Computed values

| Crystal | Space group | Functional | Refractive index n for 589 nm light polarised normal to (001) | n_b(589 nm) | Index of refraction for a-polarized light (589 nm) |
|---|---|---|---|---|---|
| Ba2CeThO6 | P2_1/c | r²SCAN shifted to the HSE06 gap | 2.02 | 2.02 | 2.04 |